Pt₂Cu, (0001)-cut slab, thickness ~13 Å, Au replacing the outermost Pt atoms
functional: hybrid DFT (HSE06)
electronic density of states near the Fermi level (within about 0.2 eV): 0.312 states/eV per atom

rhombohedral Mg₃Ni₂In₂ [R-3m, No. 166], (10-11) slab, 11.5-Å-thick slab
functional: DFT (r2SCAN)
electronic density of states near the Fermi level (within about 0.2 eV): 0.445 states/eV per atom

rhombohedral InBi₂Te₄ [R-3m, No. 166], 2D slab, number of layers: 2
functional: HSE06+D3(BJ)
electronic density of states near the Fermi level (within about 0.2 eV): 0.404 states/eV per atom

rhombohedral tin sesquiselenide [R-3c, No. 167], (0001) slab, 9.7-Å-thick slab
functional: DFT (r2SCAN)
electronic density of states near the Fermi level (within about 0.2 eV): 0.642 states/eV per atom

Y6Ru5Ag [Immm], (001) surface, 14.3 Å film
functional: r2SCAN+D3(BJ)+SOC
electronic density of states near the Fermi level (within about 0.2 eV): 0.733 states/eV per atom

tetragonal Pd₄Au₄Ag [I4/mmm, No. 139], (100) slab, 12.7-Å-thick slab
functional: hybrid DFT (HSE06)
electronic density of states near the Fermi level (within about 0.2 eV): 0.353 states/eV per atom

tetragonal Nb₂Fe [I4/mmm, No. 139], (100) slab, 6.2-Å-thick slab
functional: r2SCAN+rVV10
electronic density of states near the Fermi level (within about 0.2 eV): 1.123 states/eV per atom
spin polarization P close to the Fermi level: -1.00 %
maximum site-projected spin moment: 2.933 Bohr magnetons

rhombohedral Sc₂BiTe [R-3m, No. 166], (11-20) slab, 6.2-Å-thick slab
functional: DFT (PBEsol)
electronic density of states near the Fermi level (within about 0.2 eV): 0.597 states/eV per atom

tetragonal TaRh₂Al [P4/mmm, No. 123], (110) slab, 8.1-Å-thick slab
functional: hybrid DFT (HSE06)
electronic density of states near the Fermi level (within about 0.2 eV): 0.580 states/eV per atom

hexagonal Sc₃CoGa₃Sn₂ [P-62m, No. 189], (10-10) slab, 18.0-Å-thick slab
functional: r2SCAN-L
electronic density of states near the Fermi level (within about 0.2 eV): 0.357 states/eV per atom

tetragonal Sc₂Cu₂Zn [P4/mbm, No. 127], (100) slab, 10.5-Å-thick slab
functional: mBEEF
electronic density of states near the Fermi level (within about 0.2 eV): 0.796 states/eV per atom

rhombohedral Zr₆Fe₇ [R-3m, No. 166], (10-11) slab, 4.2-Å-thick slab
functional: PBEsol+SOC
electronic density of states near the Fermi level (within about 0.2 eV): 1.378 states/eV per atom
maximum site-projected spin moment: 2.302 Bohr magnetons
largest absolute orbital contribution to an atom's magnetic moment: 0.061 Bohr magnetons